DFT results

r2SCAN meta-GGA run on Ba2ScRh3 (Immm) finished: volume = 25.3 Å³/atom
rev-vdW-DF2 run on Cs3KCuCl5 (P4mm) finished: energy of formation = -1.79 eV/atom
r2SCAN+D4 run on CuNF (R-3m) finished: density = 3.84 g/cm³
r2SCAN+rVV10 run on BaHg2ZnS4(010) surface (I222) finished: semilocal ionisation energy = 6.64 eV, semilocal electron affinity = 5.22 eV